Q: What does r²SCAN+rVV10 give for rock-salt lanthanum monoxide?
A: The volume per atom is 16.9 A^3/atom.

Q: What does HSE06 give for B20 ruthenium monosilicide?
A: The HSE06 Fermi surface complexity factor for electrons is 21.5, the HSE06 conduction-band effective mass in the light-mass direction is 1.66 m_0, the HSE06 conduction-band effective mass in the heavy-mass direction is 1.66 m_0, the min[E_CB2(k) − E_CB1(k)] for k near the CBM (HSE06) is 0.05 eV, the assured electron complexity factor (HSE06) is 16.6 and the assured electron density-of-states effective mass (HSE06) is 9.83 m_0.